First-principles data

## α-cristobalite SiO₂(101), θ(F) = 4.9 nm⁻², ligand transfer F* + HI → I* + HF, which hands I to a top Si atom (originally bonded to 3 O and 1 F), 1.63 nm² supercell
transition-state theory on rev-vdW-DF2//r2SCAN+rVV10 results
remark: r2SCAN+rVV10 missed its lab check on barriers
common logarithm of the reaction frequency per free site in s⁻¹ at 150 °C, gas supplied at 1 Torr: -17.3
common logarithm of the reaction frequency per free site in s⁻¹ at 250 °C, gas supplied at 1 Torr: -13.5
common logarithm of the reaction frequency per free site in s⁻¹ at 350 °C, gas supplied at 1 Torr: -10.9
lg(k/s⁻¹) at 150 °C, reactant already adsorbed: -9.9
lg(k/s⁻¹) at 250 °C, reactant already adsorbed: -5.8
lg(k/s⁻¹) at 350 °C, reactant already adsorbed: -3.0

## Si(111) with one F bonded to every outermost Si atom, etch step (*Si)3Si• + CH3Cl(g) → (*Si)3SiCl + CH3(g) (the dangling bond taking Cl from CH3Cl), 1.15 nm² supercell
transition-state theory on r2SCAN+rVV10 results
remark: this method missed its lab check on barriers; semilocal DFT tends to lower or remove radicals' barriers
common logarithm of the reaction frequency per free site in s⁻¹ at 25 °C, gas supplied at 1 Torr: 4.6
common logarithm of the reaction frequency per free site in s⁻¹ at 250 °C, gas supplied at 1 Torr: 4.0
common logarithm of the reaction frequency per free site in s⁻¹ at 600 °C, gas supplied at 1 Torr: 3.9
lg(k/s⁻¹) at 25 °C, reactant already adsorbed: 9.5
lg(k/s⁻¹) at 250 °C, reactant already adsorbed: 10.9
lg(k/s⁻¹) at 600 °C, reactant already adsorbed: 11.6